Task: estimate the harmonic transition-state theory on optB88-vdW//rev-vdW-DF2 result for SiIN(C(CH₃)(NCH₃))(CH₃)* → Me-amd* + SiI* on Si-terminated IrSi(011) (b < a < c) (Me-amd: N,N'-dimethylacetamidinate) (remark: the same calculation in rev-vdW-DF2 missed its lab check on barriers; an adsorbate has partly split).
Answer: log10 of the reverse rate constant in s⁻¹ at 300 °C, per site at unit coverages 10.5